Calculated properties

- Ga dangling bond (backed by three N) with the Ga replaced by Si, near the interface of SiO2 on the polar faces of Al0.25Ga0.75N, site in Al0.25Ga0.75N, distance to interface 1 = 0.5 Å, Al0.25Ga0.75N(0001) metal face next to SiO2: HSE (remark: one site in one model; one charge is only metastable; the defect moves or rebonds away from this site; the carrier is trapped on other atoms nearby; this method missed its lab check) (-1/-2) charge transition level above the VBM of Al0.25Ga0.75N 4.03 eV